Computed values

MgZrIrIn (F$\bar{4}$3m) by PET-OMat-S (machine-learned potential) → E$_{form}$ -0.5 eV per atom
Y$_{4}$AgZn (P4/mmm) by WC → E$_{form}$ -0.2 eV per atom